Calculated properties

Formula; Functional; Remark; Result
amorphous germanium-tellurium (38 at.% Ge and 62 at.% Te); r²SCAN+rVV10; "a learned potential made the glass; this method failed its lab check; its conductivities tend to be low"; "Allen-Feldman thermal conductivity at 300 K 0.144 W/(m K); thermal diffusivity at 300 K 0.117 mm²/s"
a-Si₂₃.₈Y₁₅.₈O₃₈.₇N₂₁.₇; r2SCAN; a learned potential made the glass; formation energy -2.562 eV/atom
a-Sn-W-In-O (cation ratio Sn:W:In = 73:19:8); r²SCAN+rVV10; "a learned potential made the glass; this method failed its lab check; its conductivities tend to be low"; "Allen-Feldman thermal conductivity (100 K) 0.361 W/(m K); Allen-Feldman thermal conductivity (150 K) 0.472 W/(m K); Allen-Feldman thermal conductivity (200 K) 0.548 W/(m K); Allen-Feldman thermal conductivity (250 K) 0.602 W/(m K); Allen-Feldman thermal conductivity (400 K) 0.688 W/(m K); Allen-Feldman thermal conductivity (500 K) 0.715 W/(m K)"
amorphous Ge74Bi20Al6 oxide; r²SCAN with HSE06's shift; a learned potential made the glass; "calculated Tauc gap 4.605 eV; refractive index at 633 nm 1.842"
amorphous Ge13Se53S26Te8; r²SCAN+rVV10; "a learned potential made the glass; this method failed its lab check; its conductivities tend to be low"; "Allen-Feldman thermal conductivity at 300 K 0.118 W/(m K); thermal diffusivity at 300 K 0.0930 mm²/s"
amorphous germanium-tellurium (46 at.% Ge and 54 at.% Te); r²SCAN+rVV10; "a learned potential made the glass; this method failed its lab check; its conductivities tend to be low"; Allen-Feldman thermal conductivity (600 K) 0.181 W/(m K)
amorphous Ge32Se68; r²SCAN+D3; a learned potential made the glass; calculated gap without tail states 1.729 eV
amorphous germanium-tellurium-selenium (40 at.% Ge, 32 at.% Te and 28 at.% Se); r²SCAN with HSE06's shift; a learned potential made the glass; refractive index at 1550 nm 3.764
amorphous Si70Mg30 oxynitride with 60% N; r²SCAN+rVV10; a learned potential made the glass; density 2.90 g/cm³
amorphous Zr/Lu/Si-doped HfO₂ (13 cation % Zr, 5 cation % Lu and 5 cation % Si); r²SCAN+rVV10; a learned potential made the glass; "density 8.544 g/cm³; Young's modulus 138.339 GPa; mean coordination of the cations 6.302; mean bond length 2.102 Å; formation energy -3.668 eV/atom"
a-Si₃₀.₄Y₇.₁Ca₂O₃₄.₅N₂₆; r²SCAN+rVV10; a learned potential made the glass; density 3.19 g/cm³
iron-silicon-boron metallic glass (64 at.% Fe, 20 at.% Si and 16 at.% B); r2SCAN; a learned potential made the glass; density 6.64 g/cm³